Task: estimate the r2SCAN+rVV10 result for a parallel bilayer of Sb2Te3 midway between AbCaB CaBcA and AbCaB AbCaB stacking (registry given bottom first, anions in caps) (remark: not checked against measurements).
Answer: energy relative to AbCaB CaBcA stacking 39.02 meV per unit cell and vertical distance between the nearest atomic planes of adjacent layers 3.263 Å